Calculations on GeMnPt [P4$_{2}$/mmc, No. 131] with rev-vdW-DF2 yield a density of states within about 0.2 eV of the Fermi energy of 0.517 states/eV per atom, a spin polarisation of the electronic states near the Fermi level of -12.47 % and a largest local magnetic moment (spin contribution) of 3.740 μ_B. Calculations on L10 PdPt (ε$_{biax}$ = +1.5% in the (001) plane) with DFT (r2SCAN) yield a density of states within about 0.2 eV of the Fermi energy of 1.737 states/eV per atom and a mean carrier speed at the Fermi energy of 3.358 10⁵ m/s.